Simulation summary

crystal  case  method  remark  result
Ta at the coincidence interface of Mo(110) with Ti-terminated TiN(111)  one solute atom per 0.98 nm², matched at 14:13 surface cells, rotated by 0.8°, TiN strained by 0.2% and -2.7%  RPBE  the same calculation in r2SCAN missed its lab check; an idealized interface, with no sites tried inside the TiN  Rice-Wang change in cleavage work per impurity atom (negative when embrittling), impurity left on the TiN side of the cleaved interface 2.40 eV
S-for-Si substitution at the CSL interface of tetragonal MoSi$_{2}$(110) and TiN(111) (N-terminated)  one solute atom per 0.71 nm², matched at 4:9 surface cells, rotated by 0.1°, TiN strained by 0.9% and 0.6%  RPBE  the same calculation in r2SCAN missed its lab check; an idealized interface, with no sites tried inside the TiN; the fracture surfaces are metastable  Rice-Wang change in cleavage work per impurity atom (negative when embrittling), impurity left on the MoSi$_{2}$ side of the cleaved interface -2.17 eV
Al in hcp Ru at the symmetric tilt grain boundary with boundary plane (10$\bar{1}$1) and rotation axis [1$\bar{2}$10]  one solute atom per 0.66 nm²  PBEsol  only its sign in r2SCAN was checked against measurements  change in ideal work of separation per segregant atom, Rice-Wang thermodynamic model, segregant at its most favourable site on either fracture surface (negative if embrittling) -0.73 eV
Sn at the Cu(111)/α-Al$_{2}$O$_{3}$(0001) coincidence interface with O-terminated α-Al$_{2}$O$_{3}$  one solute atom per 0.72 nm², matched at 13:4 surface cells, rotated by 13.9°, Al2O3 strained by -4.2% and -4.2%  r2SCAN  this method missed its lab check; an idealized interface, with no sites tried inside the Al2O3; the host has moments that may be an artifact; a lower, rearranged form isn't counted; the conductor would break within itself first; the fracture surfaces are metastable; the bare oxygen-rich face may have a lower form  Rice-Wang embrittlement energy per solute atom, signed negative for embrittlers and positive for cohesion enhancers, solute ending up on the Cu fracture surface -0.25 eV; change in the Griffith work of interfacial separation due to the solute (solute on the Cu fracture surface) -0.06 J/m2
Cl substituting for Al at the (101)[010] symmetric tilt grain boundary in θ-CuAl2  one solute atom per 0.92 nm²  RPBE  not checked against measurements; a lower structure of the clean boundary exists  Rice-Wang ΔW$_{sep}$ per solute, no solute migration to a better surface site after cleavage (< 0 embrittling) -1.31 eV
interstitial F at the Σ5 (210)[001] symmetric tilt grain boundary in CsCl-type RuAl  one solute atom per 1.19 nm²  r2SCAN  not checked against measurements; the host has moments that may be an artifact  Rice-Wang ΔW$_{sep}$ per solute, no solute migration to a better surface site after cleavage (< 0 embrittling) -3.41 eV; change in work of separation per area, solute retained at the site exposed by cleavage -0.46 J/m2; energy to move an interstitial solute from bulk RuAl to the free surface, solute as found on cleavage (negative if bound) -5.15 eV
Mg-segregated Mo(110)/Ru(0001) coincidence interface  one solute atom per 1.05 nm², matched at 15:16 surface cells, rotated by 24.7°, Ru strained by 3% and 0.9%  RPBE  the same calculation in r2SCAN missed its lab check; an idealized interface, with no sites tried inside the Ru  Rice-Wang embrittlement energy per solute atom, signed negative for embrittlers and positive for cohesion enhancers, solute ending up on the Ru fracture surface -1.02 eV
Cl at the coincidence boundary between Rh (111) and hexagonal wurtzite AlN (000$\bar{1}$) terminated by N  one solute atom per 0.75 nm², matched at 4:3 surface cells, rotated by 30°, AlN strained by -0.1% and -0.1%  PBEsol  the same calculation in r2SCAN missed its lab check; an idealized interface, with no sites tried inside the AlN; includes a transfer of charge that parted faces wouldn't have  Rice-Wang change in cleavage work per impurity atom (negative when embrittling), impurity left on the AlN side of the cleaved interface -2.57 eV
thorium at the coincidence-lattice interface of iridium (111) with the (0001) face of β-phase Si$_{3}$N$_{4}$  one solute atom per 1.60 nm², matched at 25:3 surface cells, rotated by 30°, Si3N4 strained by 3.2% and 3.2%  r2SCAN  this method missed its lab check; an idealized interface, with no sites tried inside the Si3N4  Rice-Wang embrittlement energy per solute atom, signed negative for embrittlers and positive for cohesion enhancers, solute ending up on the Ir fracture surface 1.25 eV; change in the Griffith work of interfacial separation due to the solute (solute on the Ir fracture surface) 0.13 J/m2
As substituting for Si at the coincidence interface of B20 CoSi(001) with Ta-terminated WC-type TaN(0001)  one solute atom per 1.54 nm², matched at 8:21 surface cells, rotated by 0°, TaN strained by -0.5% and -1.5%  PBEsol  the same calculation in r2SCAN missed its lab check; an idealized interface, with no sites tried inside the TaN; the interface was relaxed in a higher electronic state; the conductor would break within itself first  Rice-Wang change in cleavage work per impurity atom (negative when embrittling), impurity left on the TaN side of the cleaved interface -0.33 eV
Ti at the Σ19 (116)[1$\bar{1}$0] symmetric tilt grain boundary in bcc Mo  one solute atom per 0.61 nm²  r2SCAN  only its sign was checked against measurements  change in ideal work of separation per segregant atom, Rice-Wang thermodynamic model, segregant at its most favourable site on either fracture surface (negative if embrittling) -0.11 eV; change in ideal work of separation per area, solute in its most stable free-surface site on either side -0.03 J/m2
N at the coincidence interface of Rh(111) with Ti(0001)  one solute atom per 1.00 nm², matched at 16:13 surface cells, rotated by 13.9°, Ti strained by 1.6% and 1.6%  RPBE  the same calculation in r2SCAN missed its lab check; an idealized interface, with no sites tried inside the Ti; a lower, rearranged form isn't counted; the conductor would break within itself first  Rice-Wang embrittlement energy per solute atom, signed negative for embrittlers and positive for cohesion enhancers, solute ending up on the Rh fracture surface 1.32 eV